According to r2SCAN with independent particles and HSE06's gap, at 589 nm, gamma-Ag2WO4 in Fd-3m (gap: HSE06, wavelength: 589, thickness: 500) has a real part of the refractive index at 589 nm (provided the direct gap exceeds the photon energy) of 2.08 and a double refraction at 589 nm (if that is longer than the direct-gap wavelength) of 0.000.